Computed values

Sn on Ga's site with added H near the interface of amorphous SiO2 on amorphous InGaZnO4 (model 2) (2.5 angstroms inside the InGaZnO4 (amorphous) from interface 1) was studied in HISS (remark: one site in one model; shallow levels aren't counted; includes a wider rearrangement of the stack), where its only stable charge state within the gap of amorphous InGaZnO4 equals 2 e.